Relaxed structures from a DFT study of an O vacancy near the interface of Al2O3 on In-terminated InP(001)

They can include metastable forms and reference structures, such as a clean host or a free molecule. Learned potentials proposed many of the starting structures, and made any amorphous part.

A periodic cell (Al116H4In112O195P96, charge +1, net moment 1 μB), relaxed in HSE06:
523
Lattice="11.8136 11.8136 0 -11.8136 11.8136 0 0.3338 0.4991 31.6408" pbc="T T T"
In -5.353 5.691 0.025
In -5.377 17.509 0.025
O -3.94 10.795 0.109
O 7.884 10.83 0.093
In -11.313 11.935 0.086
In 0.511 11.926 0.083
In -2.822 3.06 0.182
In 2.738 3.32 0.238
In -0.322 6.305 0.173
In -2.821 14.862 0.164
In 2.764 15.12 0.242
In -0.316 18.128 0.2
In -5.731 11.828 0.443
In 6.078 11.843 0.413
In -2.882 9.21 0.915
In 8.917 9.224 0.898
In -8.875 9.098 1.011
In 2.94 9.092 0.993
P 4.514 4.741 1.566
P 4.525 16.559 1.566
P -1.52 4.657 1.713
P -4.395 13.58 1.708
P 7.411 13.581 1.707
P -1.522 16.46 1.705
P 1.536 1.715 1.824
P 1.361 7.421 1.846
P -4.491 7.475 1.783
P 7.318 7.48 1.772
P 1.543 13.521 1.822
P -1.176 10.766 1.868
P 10.628 10.77 1.869
P 1.365 19.238 1.863
P 4.557 10.639 2.032
P -7.262 10.642 2.057
In 0.012 3.204 3.197
In 3.062 6.081 3.221
In -2.842 12.121 3.21
In 8.964 12.123 3.214
In 0.018 15.013 3.186
In -5.911 15.081 3.15
In 5.902 15.082 3.153
In 3.071 17.891 3.224
In -2.96 6.096 3.271
In 0.051 9.113 3.322
In -2.961 17.91 3.259
In 0.043 20.933 3.327
In -5.83 8.992 3.37
In 5.98 8.995 3.363
In 2.982 12.147 3.378
In -8.839 12.157 3.389
P -4.435 4.648 4.743
P 1.542 4.639 4.691
P -1.454 7.598 4.722
P -4.315 10.582 4.686
P 7.492 10.58 4.69
P -1.446 13.602 4.744
P 4.531 13.601 4.746
P 1.541 16.449 4.686
P -4.434 16.464 4.737
P -1.458 19.408 4.721
P -1.451 1.787 4.752
P -7.392 7.597 4.782
P 4.42 7.599 4.779
P -10.267 10.578 4.795
P 1.553 10.574 4.788
P -7.28 13.606 4.75
In 0.027 0.271 6.195
In -2.933 3.22 6.231
In 3.004 3.212 6.218
In -5.87 6.141 6.224
In 0.073 6.147 6.168
In 5.943 6.143 6.222
In -2.888 9.11 6.201
In 8.921 9.105 6.203
In -5.813 12.057 6.17
In 0.032 12.085 6.181
In 5.993 12.056 6.172
In -2.929 15.033 6.223
In 3 15.019 6.213
In 0.072 17.954 6.165
In -8.811 9.116 6.266
In 3.003 9.116 6.267
P 1.521 1.734 7.679
P -1.424 4.702 7.669
P 4.466 4.685 7.702
P -4.39 7.65 7.668
P 1.502 7.635 7.695
P 7.421 7.647 7.676
P -7.307 10.61 7.679
P -1.427 10.603 7.668
P 4.499 10.613 7.685
P 10.38 10.594 7.678
P -4.378 13.534 7.694
P 1.515 13.545 7.675
P 7.424 13.536 7.698
P -1.425 16.51 7.67
P 4.46 16.495 7.696
P 1.507 19.44 7.69
In 0.045 3.222 9.142
In -2.895 6.189 9.133
In -8.806 12.076 9.144
In 2.992 12.078 9.149
In 0.041 15.024 9.147
In -2.896 17.994 9.14
In 2.993 6.169 9.154
In -5.854 9.122 9.156
In 0.03 9.135 9.153
In 5.953 9.123 9.158
In -2.886 12.07 9.159
In 8.911 12.067 9.159
In -5.854 15.027 9.154
In 5.943 15.027 9.156
In 2.995 17.975 9.156
In 0.031 20.93 9.151
P -1.423 1.743 10.624
P -4.381 4.718 10.604
P 1.5 4.718 10.627
P -7.327 7.627 10.625
P 4.473 7.635 10.627
P -1.443 7.664 10.636
P -10.31 10.611 10.613
P -4.365 10.589 10.626
P 1.491 10.622 10.634
P 7.427 10.599 10.632
P -7.338 13.561 10.624
P -1.42 13.552 10.646
P 4.446 13.572 10.63
P -4.376 16.524 10.619
P 1.496 16.524 10.626
P -1.431 19.456 10.642
In 2.957 20.904 12.039
In -2.896 3.249 12.06
In 2.992 3.244 12.065
In -5.828 6.182 12.117
In 0.041 6.205 12.11
In 5.969 6.181 12.113
In -2.925 9.113 12.126
In 2.954 9.1 12.052
In 8.893 9.113 12.099
In -5.812 12.109 12.066
In 5.952 12.108 12.069
In 11.856 12.086 12.117
In -2.885 15.067 12.09
In 2.967 15.061 12.089
In 0.039 17.983 12.132
In 0.037 12.088 12.161
P -7.322 10.563 13.423
P 4.439 10.59 13.464
P 7.419 13.626 13.522
P 1.513 1.807 13.561
P -1.448 4.729 13.571
P 4.476 4.688 13.564
P 7.453 7.635 13.608
P 1.502 7.678 13.615
P -1.479 10.591 13.617
P 10.345 10.607 13.569
P -4.361 13.61 13.555
P 1.481 13.654 13.618
P -1.443 16.525 13.63
P 4.481 16.511 13.566
P 1.496 19.493 13.598
P -4.355 7.624 13.658
In -8.726 12.088 14.841
In 5.954 9.205 14.947
In 3.016 12.098 14.91
In 2.997 6.155 15.022
In -5.869 9.205 14.983
In 8.854 12.121 14.979
In 3.009 17.998 14.995
In 0.04 3.307 15.051
In -0.058 9.074 15.108
In -2.925 12.136 15.059
In -5.864 15.04 15.051
In 5.922 15.021 15.053
In -0.098 20.878 15.083
In -2.871 6.124 15.16
In -0.041 15.063 15.176
In -2.863 18.011 15.157
P 1.49 22.557 16.273
P 4.582 7.619 16.425
P 1.387 10.789 16.378
P 7.253 10.804 16.448
P -7.174 13.325 16.428
P -4.558 10.79 16.475
P 4.664 13.293 16.451
P 10.309 13.627 16.453
P 4.533 19.454 16.498
P 1.557 4.726 16.571
P -4.38 16.437 16.605
P 7.399 16.436 16.627
P 1.625 16.54 16.567
P -1.329 7.486 16.73
P -1.45 13.507 16.655
P -1.325 19.333 16.713
In 2.934 9.143 17.433
In -3.034 9.122 17.544
In 8.75 9.108 17.503
In 3.037 14.714 17.625
In -8.794 14.759 17.635
In 2.91 20.963 17.591
In 0.247 0.602 17.757
In 6.276 6.427 17.944
In -5.547 6.445 17.96
In 8.812 14.844 18.116
In 0.279 12.298 18.169
In -3.032 14.831 18.162
In 0.469 6.175 18.446
O 1.482 7.963 18.365
In -5.807 12.186 18.433
O 1.213 19.991 18.406
In 6.078 12.14 18.46
O -4.542 8.096 18.601
O 7.207 8.115 18.576
In 1.186 17.934 18.629
O 1.455 2.002 18.728
O 1.454 13.904 18.781
O -4.087 13.219 19.141
O 7.825 13.212 19.109
O -7.429 15.111 19.159
O 4.248 15.289 19.195
H -2.174 4.029 19.258
O 2.658 10.161 19.302
H -2.297 15.84 19.348
O -0.295 22.933 19.261
O -3.246 10.225 19.367
O 8.532 10.174 19.366
Al 0.721 21.424 19.363
O -9.307 10.112 19.498
O 3.346 5.978 19.675
O 4.31 12.532 19.715
Al 1.3 9.007 19.753
O -6.279 10.19 19.79
O 5.599 10.27 19.832
O -7.529 12.465 19.767
O 3.03 17.954 19.814
O 0.66 4.559 19.892
Al -4.743 9.281 19.913
Al 7.07 9.262 19.925
O 5.786 17.771 19.947
Al 4.558 4.804 19.999
O -0.407 9.348 20.007
O -5.777 17.611 19.956
O -0.338 11.799 20.074
O 0.655 16.449 20.056
Al 4.336 16.767 20.107
Al 1.099 2.877 20.209
O -0.728 20.85 20.196
Al -1.757 10.64 20.324
Al 9.986 10.565 20.306
Al -7.889 10.827 20.346
Al 3.943 10.878 20.307
Al 1.079 14.731 20.278
O -0.104 6.932 20.599
Al -7.473 14.03 20.745
Al 4.359 14.084 20.711
Al 8.031 13.253 20.905
O -0.376 2.371 21.022
Al -3.896 13.213 20.952
O -0.448 14.284 21.038
Al 3.061 6.803 21.148
O 2.25 8.327 21.1
O -5.605 13.976 21.131
O 6.25 14.016 21.054
O 2.553 2.885 21.23
O 9.764 12.235 21.221
O 0.647 18.887 21.189
O -2.336 12.244 21.336
O 2.548 14.718 21.276
Al 0.432 5.486 21.364
O -4.754 8.233 21.393
O 7.139 8.197 21.392
Al 2.692 18.778 21.365
Al 6.173 6.677 21.53
Al -5.777 6.755 21.55
Al -0.881 8.32 21.487
O -2.295 9.508 21.59
O 8.559 14.867 21.633
O -7.114 15.806 21.586
O 4.691 15.822 21.597
Al 0.51 17.21 21.629
O -3.328 14.85 21.715
Al -0.62 20.061 21.726
O 9.355 9.84 21.816
Al -0.493 12.591 21.792
O 3.144 10.66 21.977
O 7.389 11.986 22.046
Al -1.554 3.281 22.075
O 2.08 5.626 22.118
O 4.515 6.882 22.139
O -8.603 10.635 22.054
O -4.557 11.931 22.133
Al -5.149 15.455 22.138
Al 6.625 15.489 22.086
O 4.357 18.695 22.133
Al 11.279 12.749 22.191
Al -1.613 15.06 22.166
O 4.29 12.98 22.299
O -0.894 4.881 22.38
O -7.567 12.977 22.355
O -0.977 16.721 22.439
O 2.162 17.347 22.373
O 1.195 12.69 22.541
O 6.828 17.259 22.494
Al 3.036 4.065 22.576
O -1.997 7.354 22.607
Al 2.126 9.251 22.631
O -4.938 17.218 22.556
O -1.91 19.267 22.648
Al -3.398 8.534 22.661
Al 8.418 8.604 22.724
O 0.304 9.022 22.672
O -10.593 12.667 22.659
Al 5.983 12.862 22.729
Al 3.064 15.775 22.694
O 0.425 21.063 22.722
Al -5.891 12.861 22.819
Al 2.223 21.131 22.752
Al 8.951 11.34 22.969
Al -2.909 11.486 23.008
Al -8.945 12.137 23.048
Al 2.844 12.162 22.951
O -1.011 11.427 23.189
O -0.882 2.285 23.422
O 10.818 11.487 23.419
O -0.903 14.09 23.469
O 6.511 14.454 23.51
Al -1.607 6.004 23.635
O -5.356 14.452 23.582
Al -1.646 17.865 23.719
O 1.591 3.716 23.775
O 2.86 8.079 23.777
O -3.324 9.942 23.843
O 1.541 15.462 23.816
O 2.816 19.859 23.848
O 4.11 4.727 23.876
O 4.15 16.462 23.93
Al 3.794 6.544 23.978
O -4.256 7.664 24.011
O 8.448 9.954 23.996
Al -0.09 10.186 23.973
Al 0.959 13.787 23.968
Al 3.736 18.268 23.981
O -4.208 19.466 24.03
Al 1.128 2.034 24.068
O 8.807 12.859 24.087
Al 0.016 22.1 24.131
Al -4.622 5.968 24.206
O 1.731 10.283 24.239
O -3.049 12.88 24.169
Al -4.669 17.799 24.262
O -2.927 5.141 24.39
O 1.854 22.145 24.369
O 6.139 12.197 24.503
O 2.761 13.032 24.513
O -2.95 16.985 24.462
O -0.143 6.335 24.593
O -5.725 12.209 24.595
O -9.024 13.056 24.585
O -0.131 18.149 24.616
Al 7.321 13.497 24.73
Al -4.547 13.511 24.815
Al 1.144 5.099 24.877
O 5.29 6.825 24.871
Al 1.126 16.856 24.905
O 5.245 18.599 24.852
Al -1.598 13.424 25.128
Al 10.229 13.382 25.095
Al 2.351 8.93 25.247
Al -3.679 8.92 25.28
Al 2.393 20.723 25.343
O 0.219 1.409 25.428
O 2.581 5.937 25.393
Al 8.114 8.895 25.355
O -0.871 9.536 25.41
O 0.187 13.174 25.419
Al -6.835 16.339 25.402
Al 5.02 16.358 25.444
O -5.096 16.538 25.427
O 6.758 16.554 25.408
O 2.57 17.693 25.407
O -0.812 21.329 25.463
O -5.498 9.524 25.584
O 6.31 9.53 25.622
O -2.415 7.545 25.743
O -2.382 19.35 25.77
Al -3.336 4.091 25.878
Al -0.498 7.741 25.878
Al -3.364 15.918 25.92
Al -0.467 19.543 25.934
O -1.64 3.283 25.952
Al -6.429 8.103 26.048
Al 6.049 11.231 26.006
Al 3.653 13.201 26.049
O -1.66 15.11 26
Al 5.358 8.137 26.091
Al -5.767 11.201 26.072
Al -8.133 13.187 26.124
O -7.239 14.754 26.148
O 7.801 14.259 26.183
O 4.585 14.759 26.159
O -4.039 14.281 26.251
O 1.004 4.256 26.446
O 1.197 8.281 26.381
O 3.678 8.718 26.365
O 1.225 20.078 26.448
O 3.721 20.486 26.429
O 9.693 12.233 26.481
O -2.136 12.251 26.51
O 0.986 16.061 26.49
O 4.544 11.809 26.694
O -7.278 11.772 26.761
O -3.266 9.688 26.884
O 8.567 9.662 26.94
Al -1.588 10.49 26.89
Al 10.227 10.482 26.922
Al 0.711 0.958 27.03
O 4.464 5.299 27.02
Al 0.71 12.753 27.007
O 4.47 17.117 27.049
Al -0.446 3.571 27.234
Al 2.584 5.064 27.156
O -0.755 6.511 27.2
Al -2.52 6.614 27.236
Al 2.586 16.855 27.169
O -0.743 18.309 27.239
O -5.295 7.418 27.263
O 6.543 7.422 27.26
O 0.209 11.141 27.251
O -9.459 13.226 27.329
O 2.353 13.223 27.291
Al -0.454 15.372 27.275
Al -2.507 18.423 27.269
O 0.221 22.966 27.257
O -3.187 5.01 27.425
O -4.915 12.058 27.417
O 6.9 12.054 27.378
O -3.209 16.838 27.457
Al -3.429 13.079 27.612
Al 8.386 13.069 27.567
Al 2.558 8.059 27.749
Al 2.582 19.847 27.825
Al -7.034 15.436 27.907
Al 4.784 15.424 27.922
O -0.324 1.979 28.048
O 1.893 6.401 28.116
O -0.311 13.771 28.057
O 1.904 18.187 28.146
Al 5.529 6.298 28.279
Al -4.185 8.831 28.252
Al 7.641 8.819 28.294
Al 5.528 18.115 28.308
O 3.041 3.769 28.373
O -1.036 9.398 28.416
O 3.043 15.562 28.379
O -1.011 21.216 28.441
O 4.133 7.524 28.528
Al 5.366 12.136 28.512
Al 0.238 6.112 28.564
O -5.748 9.656 28.638
Al -6.453 12.137 28.551
O 4.857 13.849 28.639
O -6.963 13.857 28.619
Al 0.252 17.901 28.602
O 4.123 19.31 28.625
O -3 7.447 28.654
O 6.085 9.647 28.662
O 8.528 14.46 28.72
O -5.689 16.414 28.655
O 6.138 16.411 28.66
O -2.983 19.255 28.691
O -0.164 4.407 28.812
Al 0.374 10.336 28.782
O -3.29 14.473 28.764
Al 0.392 22.167 28.797
O 1.964 9.491 28.857
Al 3.037 13.69 28.931
Al -3.964 16.046 28.932
Al 7.868 16.039 28.909
O -0.174 16.204 28.854
O 1.982 21.317 28.885
O 9.19 12.098 29.021
Al -8.777 13.718 28.963
O -2.628 12.113 29.058
O -8.149 11.929 29.35
O 3.667 11.894 29.293
Al -1.169 13.003 29.439
Al 10.623 13.027 29.427
Al -6.649 8.533 29.603
Al 5.145 8.521 29.579
Al -1.832 8.377 29.674
O -3.36 9.52 29.748
Al -1.807 20.191 29.698
O -0.371 7.084 29.816
O 8.474 9.517 29.784
O -0.349 18.898 29.84
O 6.08 7.056 29.947
O -0.044 11.674 29.916
O -0.048 23.518 29.911
O -5.691 7.075 29.957
Al -8.802 10.488 29.989
Al 2.999 10.471 29.959
Al -3.798 11.18 29.996
Al 8.02 11.184 29.982
O -5.389 12.011 30.033
O 6.429 12.01 30.005
O 1.7 2.131 30.147
O 1.717 13.915 30.138
Al 0.54 3.478 30.18
Al 0.562 15.267 30.199
O -3.702 4.801 30.621
O -3.721 16.622 30.638
O -0.944 2.485 30.725
O 4.135 9.336 30.711
O -7.649 9.368 30.737
O -0.921 14.271 30.742
H -7.584 14.847 30.84
H 4.269 14.821 30.871
O 1.257 4.723 31.197
O 1.284 16.512 31.207
O -1.455 8.436 31.423
O -9.711 10.833 31.443
O 2.116 10.833 31.424
O -1.432 20.259 31.445
